Computed values

compound & space group & system & functional & remark & result \\
\hline
tetragonal BaCu2O & No. 129 & - & r2SCAN & - & shear modulus 16 GPa; Young's modulus 45 GPa \\
ternary skutterudite Ge3Ir2Se3 & No. 148 & - & HSE06 & - & computed band gap 1.4 eV \\
monoclinic KTlIn2TeSe3 & No. 15 & - & r2SCAN+rVV10 & - & shear modulus 7 GPa; Young's modulus 20 GPa \\
orthorhombic Be2TeSe & No. 33 & - & r2SCAN & - & electronic permittivity by r2SCAN 6.31 \\
orthorhombic Ca2TaN3 & No. 36 & - & r2SCAN & - & net magnetic moment 0.0 μB per atom \\
cubic ZnCo2Te4 & No. 227 & - & r2SCAN & - & volume 23 Å³ per atom \\
trigonal LaSbSiO6 & No. 149 & temperature: 300, grain: 20 & Boltzmann equation in r2SCAN & - & mean lattice thermal conductivity at 300 K by the Boltzmann equation in r2SCAN 9.46 W/(m K); lattice thermal conductivity in its worst direction at 300 K by the Boltzmann equation in r2SCAN 8.04 W/(m K); ratio of the best direction's lattice thermal conductivity to the worst's at 300 K by the Boltzmann equation in r2SCAN 1.27; mean width of the phonons, as a share of their frequency, at 300 K by the Boltzmann equation in r2SCAN 1.12 %; share of the lattice thermal conductivity that is tunnelling between modes at 300 K by the Boltzmann equation in r2SCAN 2.02 %; mean lattice thermal conductivity in r2SCAN at 300 K in grains of 20 nm 3.9 W/(m K) \\
Ga2SeS & P63mc & - & Meep, on r2SCAN+rVV10 with the gap of HSE06 & - & wire-grid extinction ratio at 248 nm 53.1 dB; wire-grid transmittance at 248 nm 28 % \\
tetragonal LaMg2NbN4 & No. 121 & - & r2SCAN with independent particles and HSE06's gap & - & Abbe number 17.2; spread of the onset of absorption between polarisations 0.28 eV; electronic permittivity by independent particles 6.20; limiting solar efficiency of a film 500 nm thick 0.1 %; absorption coefficient at 589 nm 0.00 per μm \\
tetragonal Ag3PS4 & No. 121 & (101) face & r2SCAN & - & surface energy 0.2 J/m² \\
orthorhombic AuGe2 & No. 61 & - & r2SCAN, quasi-harmonic to first order & - & thermal expansion along c at 300 K by r2SCAN 8.9 10⁻⁶/K \\
rhombohedral NaCaSnTaN4 & No. 160 & - & r2SCAN+rVV10 & - & volume 12 Å³ per atom \\
rhombohedral Mg4Ti2Ta3N9 & No. 166 & - & a learned potential, on a structure that the potential relaxed and DFT didn't & - & volume by a learned potential, on a structure that it relaxed and DFT didn't 10.06 Å³ per atom; formation energy by a learned potential, on a structure that it relaxed and DFT didn't -1.334 eV per atom; energy above rivals by a learned potential, on a structure that it relaxed and DFT didn't 49 meV per atom \\
orthorhombic GaVO4 & No. 63 & - & r2SCAN+U & - & net magnetic moment 0.0 μB per atom \\
monoclinic ScSe2 & No. 12 & - & strained cells' levels (r2SCAN, without spin-orbit coupling) & - & electrons' deformation potential 1.6 eV \\
tetragonal Ag2BiNi2V3O12 & No. 142 & temperature: 300 & Boltzmann equation in r2SCAN+U & without scattering by spins & mean lattice thermal conductivity at 300 K by the Boltzmann equation in r2SCAN+U 1.08 W/(m K); lattice thermal conductivity in its worst direction at 300 K by the Boltzmann equation in r2SCAN+U 1.06 W/(m K); ratio of the best direction's lattice thermal conductivity to the worst's at 300 K by the Boltzmann equation in r2SCAN+U 1.03 \\